Computed values

| Formula | Space group | System | Theory | Result |
|---|---|---|---|---|
| PbGe | F-43m | (110) surface, 6.8 Å film | GGA-PBE | mean nearest-neighbor separation 2.799 Å; slab thickness d between the centres of the outermost atoms 5.292 Å; shortest interatomic distance d_min 2.791 Å |
| In2AlAsSb2 | P3m1, No. 156 | (11-20) slab, d_slab = 8.8 Å | GGA-PBEsol | mean nearest-neighbor separation 2.643 Å; slab thickness d between the centres of the outermost atoms 7.665 Å; shortest interatomic distance d_min 2.465 Å |
| NiAl4 | I4/m, No. 87 | (110) slab, d_slab = 4.3 Å | GGA-PBEsol | mean nearest-neighbor separation 2.518 Å; slab thickness d between the centres of the outermost atoms 2.961 Å; shortest interatomic distance d_min 2.492 Å |
| BaLa2Cl8 | C2/m | (100) surface, 12.6 Å film | GGA-PBEsol | mean nearest-neighbor separation 2.854 Å; slab thickness d between the centres of the outermost atoms 11.86 Å; shortest interatomic distance d_min 2.761 Å |
| TaSnSe4 | P2/m | sheet, 1 layer | PBE+D3(BJ) | mean nearest-neighbor separation 2.625 Å; thickness d from the bottommost to the topmost atom 3.150 Å; unit-cell parameter a 3.628 Å; b-axis lattice constant 6.760 Å |
| SnO | Pmn21, No. 31 | two-dimensional (2D) nanosheet, number of layers: 4 | rev-vdW-DF2 | mean nearest-neighbor separation 2.149 Å; thickness d from the bottommost to the topmost atom 20.39 Å; average layer-to-layer distance 5.901 Å |
| Al5GaN6 | P31m | (10-10) surface, 4.7 Å film | GGA-PBEsol | mean nearest-neighbor separation 1.830 Å; slab thickness d between the centres of the outermost atoms 3.231 Å; shortest interatomic distance d_min 1.795 Å |
| In2SbBi | P21/m, No. 11 | (010) slab, d_slab = 7.2 Å | GGA-PBEsol | mean nearest-neighbor separation 3.092 Å; slab thickness d between the centres of the outermost atoms 4.835 Å; shortest interatomic distance d_min 2.993 Å |
| rutile SnO2 | P42/mnm | (100) surface, 4.8 Å film | GGA-PBEsol | mean nearest-neighbor separation 2.017 Å; slab thickness d between the centres of the outermost atoms 4.462 Å; shortest interatomic distance d_min 2.011 Å |
| LiF | - | (001) slab, d_slab = 9.8 Å | DFT-LDA | mean nearest-neighbor separation 1.937 Å; slab thickness d between the centres of the outermost atoms 7.847 Å; shortest interatomic distance d_min 1.916 Å |
| CdIn | P4/nmm, No. 129 | (110) slab, d_slab = 8.9 Å | GGA-PBEsol | mean nearest-neighbor separation 3.125 Å; slab thickness d between the centres of the outermost atoms 7.252 Å; shortest interatomic distance d_min 3.039 Å |
| Sr2SnBiP2 | P4mm, No. 99 | (110) slab, d_slab = 9.4 Å | GGA-PBE | mean nearest-neighbor separation 2.698 Å; slab thickness d between the centres of the outermost atoms 6.340 Å; shortest interatomic distance d_min 2.484 Å |
| B2 NiAl | Pm-3m, No. 221 | (110) slab, d_slab = 6.1 Å | GGA-PBEsol | mean nearest-neighbor separation 2.434 Å; slab thickness d between the centres of the outermost atoms 4.202 Å; shortest interatomic distance d_min 2.384 Å |
| gray antimony (Sb) | - | (0001) slab, d_slab = 3.7 Å | GGA-PBEsol | mean nearest-neighbor separation 2.927 Å; slab thickness d between the centres of the outermost atoms 1.538 Å; shortest interatomic distance d_min 2.927 Å |
| InGaS3 | R32 | (10-10) surface, 5.6 Å film | GGA-PBE | mean nearest-neighbor separation 2.314 Å; slab thickness d between the centres of the outermost atoms 6.602 Å; shortest interatomic distance d_min 2.152 Å |
| Ta2W2Mo | Cm | (010) surface, 6.7 Å film | r²SCAN | mean nearest-neighbor separation 2.718 Å; slab thickness d between the centres of the outermost atoms 4.524 Å; shortest interatomic distance d_min 2.694 Å |
| Sn3SSe5 | R3, No. 146 | two-dimensional (2D) nanosheet, thickness 1 layer | PBE+D3(BJ) | mean nearest-neighbor separation 2.666 Å; thickness d from the bottommost to the topmost atom 3.214 Å; unit-cell parameter a 6.566 Å |
| W | - | (110) slab, d_slab = 8.9 Å | GGA-PBEsol | mean nearest-neighbor separation 2.673 Å; slab thickness d between the centres of the outermost atoms 6.557 Å; shortest interatomic distance d_min 2.673 Å |
| NbSe2 | P63/mmc, No. 194 | two-dimensional (2D) nanosheet, number of layers: 5 | PBE+D3(BJ) | mean nearest-neighbor separation 2.594 Å; thickness d from the bottommost to the topmost atom 27.88 Å; average layer-to-layer distance 6.124 Å |
| tetragonal MoO2 | - | (001) slab, d_slab = 4.7 Å | GGA-PBEsol | mean nearest-neighbor separation 1.867 Å; slab thickness d between the centres of the outermost atoms 2.761 Å; shortest interatomic distance d_min 1.847 Å |
| CrGeTe2 | P-3m1, No. 164 | (10-10) slab, d_slab = 10.8 Å | GGA-PBE | mean nearest-neighbor separation 2.825 Å; slab thickness d between the centres of the outermost atoms 9.796 Å; shortest interatomic distance d_min 2.744 Å |
| MnP-type PtSi | - | (010) slab, d_slab = 3.6 Å | GGA-PBE | mean nearest-neighbor separation 2.441 Å; slab thickness d between the centres of the outermost atoms 2.624 Å; shortest interatomic distance d_min 2.441 Å |
| Zr2Ni | I4/mcm, No. 140 | (101) slab, d_slab = 8.0 Å | GGA-PBEsol | mean nearest-neighbor separation 2.589 Å; slab thickness d between the centres of the outermost atoms 6.569 Å; shortest interatomic distance d_min 2.527 Å |
| CuInSSe | P3m1, No. 156 | (11-20) slab, d_slab = 8.0 Å | GGA-PBEsol | mean nearest-neighbor separation 2.375 Å; slab thickness d between the centres of the outermost atoms 6.880 Å; shortest interatomic distance d_min 2.335 Å |